First-principles data

When NiAs-type MoN (+2.25% equibiaxial strain in (0001), other strain components zero) is calculated with DFT-PBEsol, the mean distance to the nearest neighbour is 2.185 Å, the shortest distance from N to its first shell of neighbours is 2.185 Å and the longest distance from N to its first shell of neighbours is 2.185 Å.

We ran PET-MAD-S 1.6 (machine-learned potential) on GeSb2Te4 (space group I-4m2) (at 1 GPa) and found that its volume is 31.1 Å³ per atom.

We ran rSCAN on MoRu (space group R-3m) and found that its density of states within about 0.2 eV of the Fermi level is 0.988 states/eV per atom and its mean Fermi velocity is 5.601 10⁵ m/s.

When HfTi3N4 (space group Cmmm) (-1% biaxial strain in the (001) plane) is calculated with AM05, the density of states within about 0.2 eV of the Fermi level is 0.406 states/eV per atom.